Calculated properties

| compound | system | method | remark | thermodynamic threshold (T = 0 K) [eV] |
|---|---|---|---|---|
| gas-phase dissociative electron attachment e⁻ + Y(NMe2)2(OH) → Y(NMe2)2 + OH⁻ | - | B2GP-PLYP-D3(BJ)//ωB97X-D3(BJ) | not checked against measurements | 3.62 |
| the gas-phase dissociative ionization e⁻ + NbCl5(NMe3) → NbCl4(NMe3)⁺ + Cl + 2 e⁻ | - | B2GP-PLYP-D3(BJ)//ωB97X-D3(BJ) | not checked against measurements | 9.86 |
| the gas-phase dissociative electron attachment e⁻ + CuF(hfac) → Cu(hfac) + F⁻ | hfac: hexafluoroacetylacetonato | ωB97M-V//ωB97X-D3(BJ) | not checked against measurements | 0.30 |
| gas-phase dissociative ionization e⁻ + CoCp(CO)(OH2) → CoCp(CO) + H2O⁺ + 2 e⁻ | - | r2SCAN-D4//ωB97X-D3(BJ) | not checked against measurements; a ground state's spin is unsure | 12.66 |
| electron-induced fragmentation of a free AsH<sub>2</sub>(NiPr<sub>2</sub>) molecule into AsH<sub>2</sub> + NiPr<sub>2</sub>⁺ + 2e⁻ with the ion in a rearranged structure | - | r2SCAN-D4//ωB97X-D3(BJ) | not checked against measurements | 6.64 |
| gas-phase ion-pair formation e⁻ + BMe2(OPh) → BMe2⁺ + OPh⁻ + e⁻ | - | ωB97M-V//ωB97X-D3(BJ) | not checked against measurements | 8.77 |
| gas-phase dissociative ionization e⁻ + Mo(C2Me2)(CO)5 → Mo(C2Me2)(CO)4 + CO⁺ + 2 e⁻ | C2Me2: 2-butyne | ωB97M-V//ωB97X-D3(BJ) | not checked against measurements | 15.05 |
| gas-phase dissociative ionization e⁻ + NbCl5(PMe3) → NbCl5 + PMe3⁺ + 2 e⁻ | - | r2SCAN-D4//ωB97X-D3(BJ) | not checked against measurements | 8.78 |
| gas-phase dissociative ionization e⁻ + Co(CO)(NO)(PMe3) → Co(NO)(PMe3) + CO⁺ + 2 e⁻ | - | ωB97M-V//ωB97X-D3(BJ) | not checked against measurements; spin-contaminated | 15.54 |
| the gas-phase dissociative ionization e⁻ + InCl2(hmds) → InCl2⁺ + hmds + 2 e⁻ | hmds: bis(trimethylsilyl)amido | r2SCAN-D4//ωB97X-D3(BJ) | not checked against measurements | 11.30 |
| gas-phase dissociative ionization e⁻ + Ni(CO)3(NCMe) → Ni(CO)2(NCMe)⁺ (rearranged) + CO + 2 e⁻ | NCMe: acetonitrile | r2SCAN-D4//ωB97X-D3(BJ) | not checked against measurements; the double hybrid and the other functionals disagree | 8.47 |
| fragmentation of the vapor-phase THF complex W(CO)<sub>5</sub>(C4H8O) on electron capture into a W(CO)<sub>5</sub>⁻ ion and a THF molecule | thf: tetrahydrofuran | B2GP-PLYP-D3(BJ)//ωB97X-D3(BJ) | not checked against measurements | -0.71 |
| gas-phase dissociative ionization e⁻ + BMe2(Me-amd) → BMe(Me-amd)⁺ + CH3 + 2 e⁻ | Me-amd: N,N'-dimethylacetamidinato | PBE0-D3(BJ)//ωB97X-D3(BJ) | not checked against measurements | 8.45 |
| gas-phase dissociative ionization e⁻ + Hf(NMe2)3(O2CH) → Hf(NMe2)3⁺ + O2CH + 2 e⁻ | - | ωB97M-V//ωB97X-D3(BJ) | not checked against measurements | 11.28 |
| gas-phase dissociative ionization e⁻ + SbMe2(NEt2) → SbMe(NEt2)⁺ + CH3 + 2 e⁻ | - | CCSD(T)//ωB97X-D3(BJ) | not checked against measurements | 8.61 |
| gas-phase dissociative electron attachment e⁻ + RhCp(NH3) → RhCp⁻ + NH3 | - | CCSD(T)//ωB97X-D3(BJ) | not checked against measurements | 0.40 |
| gas-phase dissociative electron attachment e⁻ + VO(OEt)3 → VO(OEt)2⁻ + OEt | - | ωB97M-V//ωB97X-D3(BJ) | not checked against measurements; a structure keeps a stray imaginary mode | 2.08 |
| gas-phase dissociative ionization e⁻ + NbHEt4 → NbEt4 + H⁺ + 2 e⁻ | - | B2GP-PLYP-D3(BJ)//ωB97X-D3(BJ) | not checked against measurements | 15.92 |
| gas-phase dissociative ionization e⁻ + LaCl2(NHtBu) → LaCl(NHtBu) + Cl⁺ + 2 e⁻ | - | PBE0-D3(BJ)//ωB97X-D3(BJ) | not checked against measurements | 18.25 |
| gas-phase dissociative ionization e⁻ + Se(NHMe)(NEtMe) → Se(NEtMe) + NHMe⁺ (rearranged) + 2 e⁻ | - | CCSD(T)//ωB97X-D3(BJ) | not checked against measurements | 8.02 |
| the gas-phase ion-pair formation e⁻ + Pt(CO)3(PMe3) → Pt(CO)3⁻ + PMe3⁺ + e⁻ | - | ωB97M-V//ωB97X-D3(BJ) | not checked against measurements | 7.87 |
| gas-phase dissociative electron attachment e⁻ + Zr(OMe)4(NCMe) → Zr(OMe)3(NCMe) + OCH3⁻ | NCMe: acetonitrile | B2GP-PLYP-D3(BJ)//ωB97X-D3(BJ) | not checked against measurements | 2.75 |
| the gas-phase dissociative ionization e⁻ + IrCp(OH2) → IrCp⁺ + H2O + 2 e⁻ | - | CCSD(T)//ωB97X-D3(BJ) | not checked against measurements; a ground state's spin is unsure | 7.35 |
| the gas-phase dissociative ionization e⁻ + LaPhCl2 → LaCl2⁺ + Ph + 2 e⁻ | - | PBE0-D3(BJ)//ωB97X-D3(BJ) | not checked against measurements | 9.20 |